Simulation summary

* Sn<sub>3</sub>SrBa<sub>2</sub>O<sub>9</sub> (space group P4/mmm, no. 123): PW91 (remark: doubtful: the gap is so narrow that the bands may be crossed or inverted) calculated band gap 0.1 eV